{"formula": "OH-terminated α-cristobalite SiO2(101) with 4.9 OH nm⁻² as single silanols", "case": "reaction O-AlMeCl* + H2O2 → O-AlCl(OOH)* + CH4 (co-reactant's ligand exchange; following O-H* + AlMe2Cl → O-AlMeCl* + CH4; the grafted Al is bonded to one O and one OH of the surface), periodic cell with a 1.63 nm² cross section", "xc": "HSE06-D3(BJ)//r2SCAN+rVV10 with a ωB97M-V cluster correction", "remark": "r2SCAN+rVV10 missed its lab check on barriers", "activation barrier (from the adsorbed state) [eV]": 1.23, "transition-state energy (relative to the separated reactants) [eV]": 0.42, "reverse barrier (from the adsorbed products) [eV]": 2.07}
{"formula": "SiO2 on Si(111) (model 2)", "case": "O atom (bonded to 1 Si at 1.56 Å; 0.0 Å from the defect's centre; 0.7 Å into the amorphous SiO2 from the interface) at an O dangling bond (backed by one Si) (charge 0; spin moment 1 μB; 0.7 Å into the amorphous SiO2 from the interface) in a stack", "xc": "hybrid DFT (HSE06)", "remark": "one small model of the interface; not converged with the cell's size", "intrinsic-atomic-orbital (IAO) charge of O (ground state) [e]": -0.82}
{"formula": "wurtzite GaN", "sg": "P6_3mc, #186", "case": "Be_{Ga}–V_{Ga}, total magnetic moment 2 μB for q = -2 and 1 μB for q = -3", "xc": "DFT (r2SCAN)", "remark": "the pair isn't bound at some charges; other motions may carry the capture; the carrier moves to other atoms on the way, and a lower barrier may exist; such barriers missed their lab check, and real ones can be far lower", "Marcus capture barrier (hole capture at charge -3) [eV]": 0.98}
{"formula": "Si0.5Ge0.5(100) with OH-terminated Si and H-terminated Ge on every dimer, on alternate sides of the row", "case": "reaction O-H* + InMe3 → O-InMe2* + CH4 (first ligand exchange), 1.22 nm² slab cell", "xc": "r2SCAN+rVV10", "remark": "this method missed its lab check on barriers; one random arrangement of the alloy", "activation barrier (from the adsorbed state) [eV]": 0.73, "transition-state energy (relative to the separated reactants) [eV]": -0.33, "reverse barrier (from the adsorbed products) [eV]": 1.37}
{"formula": "aqueous oxidation of the Si-B bond of SiH2(OH)-BH3⁻ (a cluster model of boron-doped silicon) by H2O2 with NH3", "case": "cluster + 3 explicit waters, 1 mol dm⁻³ etchant as a preassociated complex, competing non-lowest path, multistep oxidation", "xc": "DLPNO-CCSD(T)/CBS//B3LYP-D4 plus ωB97M-V/SMD solvation", "remark": "this method missed its lab check", "Gibbs energy barrier at 25 °C (largest rise from the reactants or any minimum reached first) [kJ/mol]": 104.8}
{"formula": "β-phase Ga2O3(-201) with an amorphous Al2O3 overlayer", "case": "O vacancy (charge +1; spin moment 1 μB; 4.4 Å into the amorphous Al2O3 from the interface; nearest its centre are Al at 1.9 Å, Al at 2.0 Å and Al at 2.1 Å) in a stack", "xc": "PBEsol on HSE06 geometries", "remark": "atoms' shifts narrowly missed their lab check; one small model of the interface; the glass has partly ordered", "initial-state Al 2p binding-energy shift caused by the defect (one atom 1.9 Å from the defect's centre) [eV]": 0.92, "initial-state Al 2p binding-energy shift caused by the defect (one atom 2.0 Å from the defect's centre) [eV]": 0.76, "initial-state Al 2p binding-energy shift caused by the defect (one atom 2.1 Å from the defect's centre) [eV]": 0.70, "initial-state O 1s binding-energy shift caused by the defect (one atom 2.3 Å from the defect's centre, the lower in value of 2 sorts there) [eV]": 1.04, "initial-state O 1s binding-energy shift caused by the defect (one atom 2.3 Å from the defect's centre, the higher in value of 2 sorts there) [eV]": 1.16, "initial-state O 1s binding-energy shift caused by the defect (one atom 2.5 Å from the defect's centre, the lower in value of 2 sorts there) [eV]": 0.61}
{"formula": "zinc blende SeZn", "case": "V_{Se}, total magnetic moment 0 μB for q = +2 and 1 μB for q = +1", "xc": "hybrid DFT (HSE06)", "remark": "one charge is never the lowest (negative U)", "mass-weighted displacement ΔQ between the charge states (+2/+1) [amu^½ Å]": 8.21, "largest displacement of an atom between the charge states (+2/+1) [Å]": 0.75}
{"formula": "cubic CoSi2", "sg": "Fm-3m, #225", "case": "V_Co–B complex", "xc": "r2SCAN+rVV10 on rescaled r2SCAN geometries", "remark": "not checked against measurements; the lowest interstitial has a host atom off its site, which may take a high barrier to reach; in the undisturbed crystal it would dissolve less, bind to vacancies much more strongly and perhaps move faster", "log10 of the vacancies per host atom needed to trap half of the B (100 °C)": -19.0, "log10 of the vacancies per host atom needed to trap half of the B (400 °C)": -10.3, "log10 of the vacancies per host atom needed to trap half of the B (800 °C)": -6.3}